Task: estimate the LAK on r²SCAN+rVV10 geometries result for R3m γ-InSe with 3.12% Si_In (Si concentration 5.3×10²⁰ cm⁻³) (bulk van der Waals crystal, ordered neutral dopants on the site next to 3 Se and 1 In in the layer's upper half along z, lattice fixed at undoped-host r2SCAN+rVV10 values, 3m site, without spin-orbit coupling) (remark: the same calculation in HSE06 missed its lab check; another form is close in energy, and other methods may prefer it; the sampled k-points may miss some valleys).
Answer: optical bandgap increase of the undoped host with as many excess electrons in a homogeneous neutralizing background 0.749 eV, optical effective mass of the undoped host with the same number of electrons added in a jellium background 0.352 m_0 and unscreened free-carrier plasma energy of the undoped crystal with as many electrons and a uniform neutralising background 1.44 eV

Q: What does transition-state theory with Eckart tunneling on ωB97M-V//ωB97X-D3(BJ) give for the formation of Al(CH2)(CH3)Cl and HF from Al(CH3)2Cl and a free F atom via gas-phase abstraction (remark: in ωB97M-V at 300 °C it's limited by collisions, so only an upper bound; overstated, as the saddle lies below the reactants; the pair may be trapped as a complex)?
A: The base-10 logarithm of the high-pressure-limit probability of reaction per collision at 100 °C is 0.0, the base-10 logarithm of the high-pressure-limit probability of reaction per collision at 200 °C is 0.0, the base-10 logarithm of the high-pressure-limit probability of reaction per collision at 300 °C is 0.0 and the base-10 logarithm of the high-pressure-limit probability of reaction per collision at 400 °C is 0.0.

Task: estimate the DD-PBE0 on HSE06 geometries result for a complex of Fe on the Ga site and In on the Ga site in wurtzite GaN (charge 0, spin 5/2, about Cs symmetry, nucleus: Ga with 4 N at 1.94 to 1.95 Å, 3.17 Å from the atom with the most spin, mean of 2 alike).
Answer: ⁶⁹Ga quadrupole coupling constant -2.15 MHz and local spin population from Voronoi analysis 0.009 electrons

Q: What does PBEsol ΔSCF on r²SCAN+rVV10 geometries give for a C atom (in C2H6In; bonded to 3 H and In; one of 2 alike) of the adsorbed product of the step O-H* + InMe3 → O-InMe2* + CH4 on ZrO2(-111) (monoclinic, hydroxylated, 2.3 terminal OH + 2.3 bridging OH + 2.3 H2O per nm²) (coverage = 0.75/nm2) (remark: its lab check passed, but had no case like this; the product may have lower forms)?
A: The BE(C 1s) relative to E_vac of the surface prior to adsorption (single-line experimental calibration) is 288.81 eV.

Q: What does G0W0@ωB97X-D3(BJ)//ωB97X-D3(BJ) give for gaseous SnMe3F (name: fluorotrimethyltin)?
A: The BE of occupied level 1 (levels counted from the highest, degeneracies grouped) is 10.6 eV.

Q: What does r²SCAN+rVV10 on rescaled r²SCAN geometries give for Ar trapped at a vacancy of N in TaN in P-62m (Ar next to 5 Ta and 4 N) (remark: not checked against measurements; the small cell strains the interstitial, raising its energy)?
A: The binding energy Eb between the vacancy and the Ar interstitial (zero-point vibrations omitted, positive if binding is favourable) is 2.14 eV and the energy released when the vacancy captures an interstitial Ar atom (positive if exothermic, with r²SCAN zero-point correction) is 2.16 eV.

Task: estimate the HSE06 hybrid DFT result for interstitial carbon near the interface between amorphous Al2O3 and the underlying amorphous InGaZn4O7 (2.0 Å deep in a-Al2O3 from interface 2, coordination 1 Al + 2 O (q = +2), 2 Al + 1 O (q = 0)) (remark: one site in one model).
Answer: total spin moment in charge state +2 0.00 μB, shortest bond distance from the C atom, to a neighbouring O, charge state +2 1.213 Å and IAO partial charge on C (charge state +2) 0.33 e

Q: What does LAK on r²SCAN geometries give for a Zn atom (bonded to 3 O; to 4 O without the defect; 2.82 Å from the defect) at an O vacancy with one H 3.8 Å away (charge -1; as H on metal; the missing O was bonded to 2 Ga and 1 Zn; the metals nearest to the vacant site are Zn at 1.7 Å, Ga at 1.8 Å, Zn at 2.1 Å, Zn at 2.4 Å and Zn at 2.8 Å) in amorphous ternary oxide containing gallium and zinc in a mole ratio of 1 to 2 (remark: such values missed their lab check; a learned potential made the glass; metals trap two of the electrons, and in HSE06 such forms are almost never as stable as charge +1)?
A: The ⁶⁷Zn quadrupolar coupling constant C_Q is 55.8 MHz.

Task: estimate the rev-vdW-DF2 result for the band of the C-H stretch of CH bonded to two C and Hf (5 modes per cell) at the reacting site after the step O-Hf(C5H5)(NMe2)(OH)* + H2O → O-Hf(C5H5)(OH)2* + HNMe2 (earlier: HfCp(NMe2)3 binds at O-H and loses NMe2 as HNMe2, then H2O replaces the grafted group's NMe2 with OH, releasing HNMe2) on low-cristobalite SiO2(101) (single-silanol coverage: 4.9 nm⁻²) (cell area 1.6 nm²) (remark: such values missed their lab check in r2SCAN+rVV10; the product may have lower forms).
Answer: intensity-weighted harmonic frequency ΣI_iω_i/ΣI_i 3132 1/cm

Q: What does r²SCAN-D4//ωB97X-D3(BJ) give for the gas-phase dissociative ionization e⁻ + GeCl3(hfac) → GeCl2(hfac) + Cl⁺ + 2 e⁻ (hfac: hexafluoroacetylacetonato) (remark: not checked against measurements)?
A: The minimum energy thermochemically required for the reaction at 0 K is 15.82 eV.

Q: What does r2SCAN meta-GGA give for H at an interstitial site in fluorite CaF2 (charge +1, D2h symmetry, local vibrational mode: the 2nd highest of 3, a bend or wag of H across its bonds to F and F)?
A: The fractional contribution of the defect's hydrogen atom to the kinetic energy of the mode is 0.99 and the angular deviation from ⟨110⟩ of the motion of the hydrogen atom in the defect is 2 degrees.

Task: estimate the RPBE result for a single B adatom on Nb(110) (remark: the same calculation in r2SCAN+rVV10 missed its lab check on barriers; the adatom is metastable, as it's lower once it enters or rearranges the surface; it may sink or react before it hops).
Answer: adatom migration barrier for hopping in the most favorable direction 1.170 eV

Q: What does RPBE//rev-vdW-DF2 give for NH3 adsorbed on Ru(0001) with an F precoverage of 11.8 nm⁻² (surface cell area 1.02 nm²) (remark: the same calculation in rev-vdW-DF2 missed its lab check on clean surfaces)?
A: The ΔE_ads (negative for stable adsorption) is -1.43 eV and the change in adsorption energy relative to the clean surface (positive = weaker binding) is -0.79 eV.

Task: estimate the r2SCAN meta-GGA result for an O atom (bonded to 1 In and 2 Ga; 2.75 Å from the defect) at interstitial H (charge -1; as a hydroxyl; nearest metals Ga at 2.6 Å, Ga at 2.7 Å, Ga at 2.8 Å, Ga at 2.9 Å and Ga at 3.0 Å) in amorphous ternary oxide containing indium and gallium in a mole ratio of 1 to 5 (remark: not checked against measurements; a learned potential made the glass; metals trap two of the electrons, and in HSE06 such forms are almost never as stable as charge +1; includes a lasting rearrangement of the glass; without the cell's charged background, about 0.2 eV higher per unit of positive charge; with the core hole its sign may differ).
Answer: initial-state oxygen 1s core-electron binding energy minus its mean value in the film without defects -0.19 eV and initial-state oxygen 1s core-electron binding energy minus that of the same atom without the defect -0.40 eV

Task: estimate the HSE06 hybrid DFT result for Ni at an interstitial site in rhombohedral TiBaO3 (remark: a lower state may be missing; a further charge may be stable; this method missed its lab check).
Answer: highest stable charge state 3 e and lowest stable defect charge state 0.00 e

Task: estimate the TASK result for V_O with added H near the a-HfO2/a-InGaZnO4 interface (d_int = 2.0 Å (in a-InGaZnO4, from interface #2)) (remark: one site in one model; shallow levels aren't counted; the passivant doesn't stay bonded at the defect; includes a wider rearrangement of the stack; its depth differs with its charge).
Answer: stable charge state q at EF = EV (amorphous InGaZnO4) 3 e and thermodynamically stable charge state for EF at the a-InGaZnO4 CBM 1 e

Q: What does LDA on r²SCAN+rVV10 geometries give for a shorted capacitor of wurtzite Al0.67Sc0.33N (0001) between Pt(111) electrodes (8 cation planes thick, ordered alloy with zigzag chains of the rarer cation, fcc Pt strained to fit the film, abrupt single-domain model, polarized from bottom to top, with one N vacancy in the outermost layer at the top interface, one per 55 Å², neutral cell) (remark: not checked against measurements)?
A: The energy of vacancy formation (uncorrected, N2 reservoir at 0 K) is 2.04 eV.

Task: estimate the harmonic transition-state theory on rev-vdW-DF2 result for the reaction AlCpI2* → AlCpI* + I* on Al/Cu-terminated η2-CuAl(001) (axes b < c < a) (remark: this method missed its lab check on barriers; the barrier may be too low, as DFT didn't follow the whole path).
Answer: log10 of the probability of reaction per surface impingement from the gas at 300 °C 0.0

Q: What does DFT (PBEsol) give for SrZrO3 (perovskite, 8 f.u. cell, 1 C in place of Zr) (σ = 0, P1, pseudocubic a ≤ b ≤ c, monodomain, 0 K, clamped (fixed-strain) response) (remark: the same calculation in r2SCAN+rVV10 missed its lab check)?
A: The lowest eigenvalue of ε(0) is 26.9, the intermediate principal value of the static permittivity tensor is 27.5 and the largest principal static dielectric constant is 32.9.

Q: What does DD-RSH-CAM give for F on the Ge site in tetragonal GeSi3 in P-4m2, No. 115 (ordered phase of the alloy) (remark: a charge may not be stable; this method missed its lab check)?
A: The lowest stable defect charge state is -1 e.

Q: What does DFT (PBEsol) give for cubic Ni in Fm-3m, No. 225 ([100] tensile deformation with full transverse and shear relaxation)?
A: The length of the most stretched Ni–Ni bond at 12.5% tensile strain is 2.570 Å.

Q: What does rev-vdW-DF2 give for an adlayer of CH3O on Al/Ru-terminated RuAl(110) (1.01 nm² cell) (remark: the surface itself rearranges)?
A: The work function Φ at 9.9 nm⁻² is 2.88 eV, the layer-averaged Bader charge of the adsorbates at a surface density of 9.9 nm⁻² is -0.82 e, the work function Φ at 10.9 nm⁻² is 3.03 eV, the layer-averaged Bader charge of the adsorbates at a surface density of 10.9 nm⁻² is -0.81 e, the work function Φ at 11.8 nm⁻² is 2.82 eV and the layer-averaged Bader charge of the adsorbates at a surface density of 11.8 nm⁻² is -0.80 e.

Q: What does r²SCAN+rVV10 give for rock salt Zn0.67Mg0.33O with S on 2.08% of the anion sites (fully relaxed, single Zn32Mg16O47S SQS)?
A: The volume per cation is 19.27 Å³.

Q: What does TASK on r²SCAN+rVV10 geometries give for Ru-doped 2H-WSe2 (P63/mmc) with 4.17% of W sites substituted (6.7×10²⁰ cm⁻³) (no SOC, bulk layered, periodic neutral dopants at the undoped r2SCAN+rVV10 lattice constants, mm2 site) (remark: not checked against measurements; another form is close in energy, and other methods may prefer it)?
A: The VBM shift upon doping, with host-core alignment is -0.100 eV, the remaining spectral weight at the top of the valence band is 84 %, the Ru character of the VBM is 4.9 %, the ΔEC on doping (host-core aligned) is 0.011 eV, the unfolded spectral weight of the conduction band minimum is 79 % and the Ru contribution to the conduction band minimum is 2.8 %.